gaseous YH⁻ (anion of: yttrium monohydride) was studied in ωB97M-V//ωB97X-D3(BJ), where its ground-state spin multiplicity equals 2.

Interstitial C in wurtzite AlN (space group P63mc) (charge +2, no free-carrier scattering, 1e20 defects/cm³, 300 K, relaxation-time approximation) was studied in PBEsol (partly with r²SCAN force constants) + T-matrix and Boltzmann transport (remark: the same calculation in r2SCAN missed its lab check on dopants that give free carriers; the defect's scattering is probably a little low; from a small supercell, whose images affect the defect strongly), where its phonon frequency (below which 50% of the heat is carried) equals 2.9 THz and its phonon mean free path (below which 50% of the heat is carried) equals 470 nm.

Within ωB97M-V//ωB97X-D3(BJ), gaseous SnCl2(NiPr2) (name: dichloro(diisopropylamido)tin) (remark: not checked against measurements) is found to have an adiabatic electron affinity of 3.11 eV.

the reaction Mo(C2H5)F5* + H* → MoF5* + C2H6* on Mo(110) was studied in harmonic transition-state theory on RPBE//rev-vdW-DF2 (remark: only an estimate, as no saddle converged; a reactant or product has no intact minimum), where its log10 of the backward rate constant in s⁻¹ (300 °C, per site at unit coverages) equals -8.3.

an adlayer of TiCp on Si-terminated C54-TiSi2(111) (A = 1.82 nm²) was studied in rev-vdW-DF2 (remark: not checked against measurements; the surface itself rearranges; a forced packing, past saturation; the program warned about an electronic state), where its mean formation energy per adsorbate (5.0 per nm², against Ti(s), CH4(g) and H2(g)) equals 4.65 eV.

the silicon adatom on a (211)-oriented, Si-terminated surface of CuAl2-structure Ta2Si (surface atoms displaced to the lowest-energy structure found in the as-cut cell) was studied in RPBE (remark: the same calculation in r2SCAN missed its lab check on pure metals' adatoms; a lower path may exist; this form of the face wouldn't be stable in equilibrium), where its migration barrier (across [-111]) equals 1.63 eV.

Within r²SCAN+rVV10, nickel substituting for molybdenum in rhombohedral MoS2 (remark: this charge state isn't settled) is found to have a Bader charge of the Ni atom (defect charge -1) of 0.58 e and a Bader charge of the Ni atom (defect charge -2) of 0.57 e.

Within r²SCAN, Cu on Al's site in α-AlF3 (space group R-3c) is found to have a distance from the Cu atom to its nearest neighbour, F (charge -1) of 1.90 Å, a displacement of the Cu atom from the lattice site (charge -1) of 0.00 Å, a distance from the Cu atom to its nearest neighbour, F (charge -2) of 2.10 Å and a displacement of the Cu atom from the lattice site (charge -2) of 0.01 Å.

Within r²SCAN-D4//ωB97X-D3(BJ), the reaction PdOF(g) + e⁻ → PdO(g) + F⁻(g) (remark: not checked against measurements) is found to have a thermochemical threshold energy at 0 K of 0.95 eV.

Within rev-vdW-DF2 with HSE06 band edges, Mg on In's site in bixbyite In2O3 (space group Ia-3) (on the 24d site with 6 O neighbours at a mean 2.19 Å, with the pure elements as reservoirs) (remark: not checked against measurements) is found to have a formation energy with Fermi level in mid gap of -0.49 eV and a most stable charge with Fermi level in mid gap of -1 e.

Within ωB97X-D3(BJ), the transition state of the gas-phase reaction RuO4 + cyclo[NHSiH2NHSiH2] → RuO3(cyclo[NSiH2NHSiH2])(OH) (singlet path; second reactant: a molecular model of a silazane ring of two Si; surface modeled: silicon nitride) (remark: spin-contaminated) is found to have a H-N distance (breaking bond) of 1.33 Å, a H-N Mayer bond order (breaking bond) of 0.36, a Ru-N distance (forming bond) of 2.19 Å, a Ru-N Mayer bond order (forming bond) of 0.61, a H-O distance (forming bond) of 1.17 Å and a H-O Mayer bond order (forming bond) of 0.57.

Platinum at an interstitial site in α-quartz SiO2 was studied in DD-RSH-CAM (remark: a lower state may be missing; spin-orbit coupling matters here, and is left out; less sure for a partly filled d or f shell; the host's gap may be too wide; this method missed its lab check), where its transition level above valence band (+2/+1) equals 3.38 eV, its transition level below conduction band (+2/+1) equals 7.55 eV, its transition level above valence band (+1/0) equals 6.16 eV, its transition level below conduction band (+1/0) equals 4.77 eV, its transition level above valence band (0/-2) equals 8.59 eV and its transition level below conduction band (0/-2) equals 2.34 eV.

HfI4/a-HfO2 with 6.7 surface OH groups per nm² (molecular adsorption, coverage 0.84 nm⁻²) was studied in r²SCAN+rVV10 (remark: one small patch, and a learned potential made the glass), where its deformation energy of the surface equals 1.57 eV, its deformation energy of the adsorbate equals 1.58 eV, its interaction energy of the deformed adsorbate and surface equals -6.08 eV, its nonlocal dispersion term of the adsorption energy equals -0.71 eV, its zero-point energy change on adsorption equals 0.01 eV and its highest harmonic wavenumber of the adsorbate equals 194 cm-1.

Within DD-PBE0 on HSE06 geometries, substitutional titanium in Si (charge -1, spin 1/2, about D2d symmetry, nucleus: Si with 4 Si at 2.34 to 2.36 Å, 3.87 Å from the atom with the most spin, mean of 4 alike) (remark: sensitive to the k-mesh; the isotropic part lacks core polarization) is found to have an isotropic ²⁹Si hyperfine coupling a of -0.19 MHz and an axial ²⁹Si hyperfine coupling b (A∥ = a + 2b) of -0.10 MHz.

epitaxial W strained to the in-plane lattice of Nb(110) was studied in r²SCAN+rVV10 (remark: this method missed its lab check on wetting), where its energy per atom to add monolayer 1 from the unstrained bulk metal (negative if it wets) equals 0.65 eV, its energy per atom to add monolayer 2 from the unstrained bulk metal equals 0.05 eV, its energy per atom to add monolayer 3 from the unstrained bulk metal equals 0.12 eV, its change in surface energy from the first monolayer, against the bulk metal equals 1.35 J/m², its binding energy per atom of the first monolayer against free atoms (positive if bound) equals 7.71 eV and its energy per atom to bury the first monolayer under the substrate's top layer equals -0.61 eV.

Within r²SCAN-D4//ωB97X-D3(BJ), the gas-phase dissociation BH2(SMe) → BH2 + SMe (remark: not checked against measurements) is found to have a bond dissociation energy at 0 K of 4.62 eV.

(benzene)(1,3-cyclohexadiene)ruthenium adsorbed on bare (110) face of tungsten (supercell area of 1.13 nm²) was studied in r²SCAN+rVV10 (remark: crowded by its periodic images; the adsorbed molecule has a nearly broken bond), where its molecular adsorption energy (negative if bound) equals -5.32 eV.

Within RPBE on rescaled rev-vdW-DF2 geometries, O in place of one Co atom 1.9 Å below the Co/Si-terminated CoSi2(110) surface (O relaxes off the site) (remark: the same calculation in rev-vdW-DF2 missed its lab check on pure metals; metastable, as the impurity lies over 1 eV lower away from the site) is found to have a substitution energy (O taken from gaseous H2O minus H2, Co returned to ferromagnetic solid Co) of 2.21 eV and a segregation energy (from the like site 3.8 Å deep, negative if this site is favored) of -0.03 eV.

the formation of IrH(SiH3)Cl3 from IrCl3 and SiH4 by gas-phase oxidative addition was studied in ωB97X-D3(BJ) (remark: spin-contaminated), where its transition-state entropy at 298 K and 1 bar (relative to the separated reactants, singlet path, step 2 of 2) equals -155.3 J/(mol K) and its zero-point contribution to the transition-state enthalpy (relative to the separated reactants, singlet path, step 2 of 2) equals 8.8 kJ/mol.

Within PBEsol on r²SCAN geometries, Co solute in Re (space group P6_3/mmc) (remark: the same calculation in r2SCAN missed its lab check on differences between solutes) is found to have an equilibrium activation energy of diffusion by vacancies, from its most stable site of 5.47 eV.

a 6-atom W cluster on bare α-MoO3(010) (unreacted with the surface) was studied in r²SCAN+rVV10 (remark: this method missed its lab check; an atom lies within the surface; rests on an intact structure that is metastable against reacting with the surface; the flat form may be barely stable, or a saddle; the flat form isn't level), where its energy of the heaped or upright form less the flat-lying form equals -1.37 eV.

One N2 molecule in 7 at.% F-doped silica glass (SiOF) modeled as Si36F8O68 was studied in transition-state theory on rev-vdW-DF2 on r²SCAN+rVV10 geometries (remark: not checked against measurements; the glass is a bond-switching model; uncertain by an order of magnitude or more; a real film may be far more permeable), where its log10 of the permeability in mol/(m s Pa) (dilute gas, 25 °C, median over 5 cells) equals -26.1, its log10 of the permeability in mol/(m s Pa) (dilute gas, 200 °C, median over 5 cells) equals -21.9, its log10 of the permeability in mol/(m s Pa) (dilute gas, 400 °C, median over 5 cells) equals -19.7 and its log10 of the permeability in mol/(m s Pa) (dilute gas, 900 °C, median over 5 cells) equals -17.4.

An O atom (bonded to 2 In, 1 Ga and 1 Zn; 3.54 Å from the defect) at an O vacancy holding one H (charge -1; as H on metal; the missing O was bonded to 1 In and 3 Zn; nearest metals Ga at 1.5 Å, In at 1.8 Å, Zn at 2.5 Å, Zn at 2.6 Å and Zn at 3.3 Å) in amorphous multicomponent oxide with In, Ga and Zn cations in a mole ratio of 1:1:4 was studied in r²SCAN (remark: such values missed their lab check; a learned potential made the glass; metals trap two of the electrons, and in HSE06 such forms are almost never as stable as charge +1), where its quadrupole coupling C_Q of ¹⁷O equals 2.70 MHz and its field-gradient asymmetry η equals 0.71.

An O atom (bonded to 1 In and 2 Ga at 1.84 to 2.13 Å) in amorphous multicomponent oxide with In, Ga and Zn cations in a mole ratio of 1:2:1 (non-defective cell, melt-quench realization 2) was studied in HSE06 on r²SCAN geometries (remark: such values missed their lab check; a learned potential made the glass), where its quadrupole coupling C_Q of ¹⁷O equals 4.57 MHz.

Within HSE06 (relaxed in HSE06), an O vacancy in amorphous In-Ga-Zn oxide (In:Ga:Zn = 5:1:3) (168-atom sample no. 3, Fermi level at the conduction band minimum, against ½O2) (remark: a learned potential made the glass; not checked against measurements) is found to have a formation energy at the most stable site (charge +2) of 1.49 eV and a formation energy at the most stable site (charge 0) of 2.67 eV.

ZrNi4P2 (space group P4_2/mnm) (r2SCAN-relaxed structure) was studied in HSE, where its product ρλ of resistivity and mean free path (constant mean free path, along a) equals 11.7 ×10⁻¹⁶ Ω m², its product ρλ of resistivity and mean free path (constant mean free path, along c) equals 11.8 ×10⁻¹⁶ Ω m² and its product ρλ of resistivity and mean free path (constant mean free path, from the conductivity's mean over directions) equals 11.7 ×10⁻¹⁶ Ω m².

Within LAK ΔSCF on r²SCAN geometries, an O atom (neighbours Ga at 2.03 Å (which has 4 O), Zn at 2.04 Å (4 O), In at 2.09 Å (6 O), Zn at 2.11 Å (4 O); 3.61 Å from the defect) at interstitial H (charge -1; as H on metal; nearest metals Zn at 1.7 Å, In at 2.1 Å, Zn at 2.9 Å, Ga at 3.0 Å and In at 3.2 Å) in glassy InGaZnO4 (remark: not checked against measurements; a learned potential made the glass; usually not the lowest form at this charge; includes a lasting rearrangement of the glass; without the cell's charged background, about 0.2 eV higher per unit of positive charge) is found to have a core-level O 1s binding-energy shift (relative to its element's mean in the defect-free film) of 0.84 eV.

wurtzite Al0.67Sc0.33N with B on 8.33% of the cation sites ((0001) film at -2% biaxial strain, one quasi-random Al28Sc16B4N48 cell) was studied in r²SCAN+rVV10, where its mean Born effective charge of Al (perpendicular to c) equals 2.63 e, its mean Born effective charge of Al (along c) equals 2.73 e, its mean Born effective charge of Sc (perpendicular to c) equals 3.14 e, its mean Born effective charge of Sc (along c) equals 3.30 e, its mean Born effective charge of B (perpendicular to c) equals 2.40 e and its mean Born effective charge of B (along c) equals 2.43 e.

Within r²SCAN, an asymmetric 77° grain boundary in hexagonal close-packed ruthenium with boundary planes (9 -5 -4 -3)/(-3 8 -5 -7) (remark: not checked against measurements) is found to have a grain boundary energy of 1.85 J/m².

Within HSE06 on r²SCAN geometries, a Zn atom (bonded to 4 O; 2.96 Å from the defect) at an O vacancy (charge +2; the missing O was bonded to 1 In, 1 Ga and 2 Zn; nearest metals Zn at 2.0 Å, Ga at 2.1 Å, In at 2.3 Å, Zn at 2.8 Å and Zn at 3.0 Å) in amorphous multicomponent oxide with In, Ga and Zn cations in a mole ratio of 5:1:6 (remark: such values missed their lab check; a learned potential made the glass) is found to have a quadrupole coupling C_Q of ⁶⁷Zn of 21.2 MHz.

Within optB88-vdW//rev-vdW-DF2, the decomposition of adsorbed Ta(NH3)Br4 to adsorbed Ta(NH2)Br4 and adsorbed H on the nitrogen-terminated (10-11) face of ε-TaN (remark: the same calculation in rev-vdW-DF2 missed its lab check; a reactant or product has no intact minimum) is found to have an activation barrier from the adsorbed reactant of 1.22 eV.

Slip by 1/2[1-10] on the (111) plane in Pt3Ti (space group Pm-3m) (d = 2.26 Å between the atomic planes on either side of the cut) was studied in LDA on r²SCAN geometries (remark: not checked against measurements), where its unstable stacking fault energy (also relaxed sideways) equals 746 mJ/m².